Simulation summary

amorphous SiO$_{2}$ with 4.1 OH/nm², trichloro(cyclopentadienyl)hafnium adsorbed on a full inhibitor layer of bis(dimethylamino)dimethylsilane (bound by SiMe2(NMe2)2 + H* → SiC4H12N* + C2H7N; 2.1 per nm²), less one molecule per cell,, 1.45 nm² cell; ωB97M-V//r2SCAN+rVV10 (remark: not checked against measurements; one patch of a glass that a learned potential made; the reference layer relaxed to a lower form; the slab has a lower form); adsorption energy for molecular (undissociated) adsorption, negative if favorable: -0.81 eV